Computed values

Task: estimate the optB88-vdW//r²SCAN+rVV10 result for the reaction Ru(tmm)(CO)3 → Ru(tmm)(CO)2* + CO (Ru(tmm)(CO)3 = tricarbonyl(trimethylenemethane)ruthenium) on Si(110), with one H on each top Si atom (1.25 nm² cell) (remark: r2SCAN+rVV10 missed its lab check on barriers).
Answer: activation barrier (from the adsorbed state) 1.70 eV and transition-state energy (relative to the separated reactants) 1.20 eV

Q: What does transition-state theory on rev-vdW-DF2//r²SCAN+rVV10 give for tetrakis(dimethylamido)hafnium adsorbed on a full inhibitor layer of benzenethiol (bound by PhSH → C6H5S* + ½ H2; 2.0 per nm²), less one molecule per cell, on clean W(110) surface (1.48 nm² cell) (remark: not checked against measurements; with estimated vibrations)?
A: The Arrhenius activation energy of molecular desorption (250 °C) is 1.92 eV, the log10 of the rate constant of molecular desorption in s⁻¹ (150 °C) is 0.7, the log10 of the rate constant of molecular desorption in s⁻¹ (250 °C) is 5.1 and the log10 of the rate constant of molecular desorption in s⁻¹ (350 °C) is 8.1.

Q: What does optB88-vdW//r²SCAN+rVV10 give for the reaction CoCp2 → Co(C5H5)* + C5H5* (CoCp2 = bis(cyclopentadienyl)cobalt) on bare Mo(110) (1.12 nm² cell) (remark: not checked against measurements)?
A: The reaction energy (from the separated reactants to the adsorbed products) is -4.77 eV.

Q: What does optB88-vdW//r²SCAN+rVV10 give for the reaction MoF6 → MoF5* + F* on GaN(0001), with OH on three in four of the top Ga atoms and H2O on the rest (1.05 nm² cell) (remark: r2SCAN+rVV10 missed its lab check on barriers; other bonds change too; the polar slab has an unscreened field; the saddle may be that of another motion; the slab has a lower form)?
A: The transition-state energy (relative to the separated reactants) is -0.28 eV.

Q: What does transition-state theory on optB88-vdW//r²SCAN+rVV10 give for the reaction O-H* + Ni(dmap)2 → O-Ni(dmap)* + Hdmap (Ni(dmap)2 = bis(1-dimethylamino-2-propoxo)nickel) at a full inhibitor layer of (dimethylamino)trimethylsilane (bound by SiMe3(NMe2) + H* → SiC3H9* + C2H7N; 0.7 per nm²) on methylated amorphous SiO2 (a model of SiOCH), with 2.8 Si-CH3 and 1.4 OH per nm² (1.45 nm² cell, gas at 10 Pa) (remark: not checked against measurements; an unconfirmed saddle; one patch of a glass that a learned potential made; the slab may have a lower form; with estimated vibrations)?
A: The log10 of the net rate per site in s⁻¹, ignoring competing reactions (150 °C) is -4.9, the log10 of the net rate per site in s⁻¹, ignoring competing reactions (250 °C) is -2.8 and the log10 of the net rate per site in s⁻¹, ignoring competing reactions (350 °C) is -1.5.

Task: estimate the transition-state theory on ωB97M-V//r²SCAN+rVV10 result for trichloro(cyclopentadienyl)hafnium adsorbed on a full inhibitor layer of acetylacetone (enol) (bound by Hacac + OH* → C5H7O2* + H2O; 3.3 per nm²), less one molecule per cell, on a-HfO2 with an OH site density of 6.7 sites/nm² (1.19 nm² cell, gas at 10 Pa) (remark: not checked against measurements; one patch of a glass that a learned potential made; with estimated vibrations).
Answer: log10 of the equilibrium fractional coverage by the intact molecule, ignoring reactions (250 °C) -9.1

Task: estimate the r²SCAN+rVV10 result for the reaction Ru(tmm)(CO)3 → C7H5O3Ru* + H* (by C-H scission; Ru(tmm)(CO)3 = tricarbonyl(trimethylenemethane)ruthenium) at a full inhibitor layer of p-toluidine (bound by toluidine → C7H8N* + ½ H2; 1.9 per nm²) on clean Ru(0001) surface (1.57 nm² cell) (remark: not checked against measurements; the inhibitors move aside, over an unknown barrier).
Answer: transition-state energy (relative to the separated reactants) 0.73 eV, activation barrier (from the adsorbed state) 1.33 eV and shift of the transition-state energy by the inhibitor (inhibited less uninhibited surface, each at its best site) 4.36 eV

Q: What does rev-vdW-DF2//r²SCAN+rVV10 give for the reaction C5H9O2* + H2 → tBuCOOH + H* at a full inhibitor layer of pivalic acid (bound by tBuCOOH → C5H9O2* + ½ H2; 3.9 per nm²) on clean TiN(100) surface (1.78 nm² cell) (remark: r2SCAN+rVV10 missed its lab check on layers' densities and losses; a higher saddle may lie on the way; the reference surface relaxed to a lower form)?
A: The activation barrier (from the adsorbed state) is 1.87 eV and the transition-state energy (relative to the separated reactants) is 1.70 eV.

Q: What does transition-state theory on r²SCAN+rVV10 give for MoCl5 adsorbed on a full inhibitor layer of butanethiol (bound by BuSH → C4H9S* + H*; 4.4 per nm²), less one molecule per cell, on pristine NiSi(010) in the Pnma setting, where b is the smallest lattice parameter (1.13 nm² cell) (remark: not checked against measurements; the reference layer relaxed to a lower form; the slab has a lower form; with estimated vibrations)?
A: The Arrhenius activation energy of molecular desorption (400 °C) is 1.97 eV, the log10 of the prefactor of molecular desorption in s⁻¹ (400 °C) is 17.5, the log10 of the rate constant of molecular desorption in s⁻¹ (250 °C) is -1.5, the log10 of the rate constant of molecular desorption in s⁻¹ (400 °C) is 2.8 and the log10 of the rate constant of molecular desorption in s⁻¹ (550 °C) is 5.5.

Task: estimate the transition-state theory on rev-vdW-DF2//r²SCAN+rVV10 result for the reaction O-H* + Ru(tmm)(CO)3 → O-Ru(CO)3(tmm·H)* (Ru(tmm)(CO)3 = tricarbonyl(trimethylenemethane)ruthenium) at a full inhibitor layer of butylphosphonic acid (bound by BuPO3H2 → PC4H10O3* + H*; 2.8 per nm²), less one molecule per cell, on native cobalt oxide, modelled as wurtzite CoO(0001) with 5.7 bridging OH/nm² (1.40 nm² cell, gas at 10 Pa) (remark: not checked against measurements; the reference layer relaxed to a lower form; this method nearly closes the oxide's gap; with estimated vibrations).
Answer: Arrhenius activation energy of the reaction from the adsorbed state (250 °C) 1.43 eV, log10 of the rate constant of the reaction from the adsorbed state in s⁻¹ (250 °C) -0.8, log10 of the reverse rate constant in s⁻¹ (250 °C) 3.6 and log10 of the forward rate per site in s⁻¹, ignoring the reverse reaction (250 °C) -7.3

Q: What does HSE06-D3(BJ)//r²SCAN+rVV10 give for the reaction Ru(C5H5)* + H2 → RuH* + CpH on product state of O-H* + RuCp2 → O-Ru(C5H5)* + CpH on amorphous TiO2 with 4.1 OH per nm² (1.46 nm² cell) (remark: not checked against measurements; a higher saddle may lie on the way; one patch of a glass that a learned potential made; the reference surface relaxed to a lower form)?
A: The transition-state energy (relative to the separated reactants) is 1.03 eV.

Q: What does r²SCAN+rVV10 give for the reaction [C4H7O2]* + Ru(tmm)(CO)3 → [C4H7O2]Ru(tmm)(CO)2* + CO (Ru(tmm)(CO)3 = tricarbonyl(trimethylenemethane)ruthenium) at a full inhibitor layer of butanoic acid (bound by nPrCOOH → C4H7O2* + ½ H2; 6.1 per nm²), less one molecule per cell, on clean Cu(111) surface (1.48 nm² cell) (remark: not checked against measurements; an unconfirmed saddle)?
A: The transition-state energy (relative to the separated reactants) is 1.93 eV and the activation barrier (from the adsorbed state) is 2.42 eV.

Task: estimate the transition-state theory on rev-vdW-DF2//r²SCAN+rVV10 result for MoCl5 adsorbed on a full inhibitor layer of butyltrihydroxysilane (bound by Si(nBu)(OH)3 + NH2* → SiC4H11O3* + NH3; 3.4 per nm²) on amorphous Si3N4 with 4.3 NH2 and 4.3 NH per nm² (1.16 nm² cell, gas at 10 Pa) (remark: not checked against measurements; its electronic state is in doubt; one patch of a glass that a learned potential made; the slab has a lower form; with estimated vibrations).
Answer: log10 of the equilibrium fractional coverage by the intact molecule, ignoring reactions (400 °C) -9.3

Task: estimate the transition-state theory on optB88-vdW//r²SCAN+rVV10 result for the reaction [C4H9O3P]H* + Ru(EtCp)2 → [C4H9O3P]Ru(EtCp)* + EtCpH (Ru(EtCp)2 = bis(ethylcyclopentadienyl)ruthenium) at a full inhibitor layer of butylphosphonic acid (bound by BuPO3H2 + OH* → PC4H10O3* + H2O; 3.8 per nm²), less one molecule per cell, on disordered RuO2 layer on Ru(0001), with 3.8 OH per nm² (a model of ruthenium's native oxide) (1.57 nm² cell, gas at 10 Pa) (remark: not checked against measurements; its electronic state is in doubt; one patch of a glass that a learned potential made; the reference layer relaxed to a lower form; with estimated vibrations).
Answer: Arrhenius activation energy of desorption of the gaseous product (250 °C) 1.21 eV and log10 of the rate constant of desorption of the gaseous product in s⁻¹ (250 °C) 6.4

Task: estimate the r²SCAN+rVV10 result for the reaction butanal → butanal* (bound by its C and its O, with one of the surface's OH pulled off it and onto the C in the product's settled form) on a-Al2O3 with an OH site density of 7.2 sites/nm² (1.11 nm² cell) (remark: not checked against measurements; one patch of a glass that a learned potential made; the slab has a lower form).
Answer: reaction energy (from the separated reactants to the adsorbed products, with the surface annealed) -1.04 eV

Q: What does transition-state theory on r²SCAN+rVV10 give for H2 adsorbed on hydroxylated monoclinic ZrO2(-111), with 4.5 bridging OH per nm², carrying the product of O-H* + Ru(EtCp)(NC4H4) → O-Ru(EtCp)* + pyrrole (1.33 nm² cell, gas at 10 Pa) (remark: not checked against measurements; the precursor's own reaction is doubtful)?
A: The log10 of the equilibrium fractional coverage by the intact molecule, ignoring reactions (250 °C) is -7.9.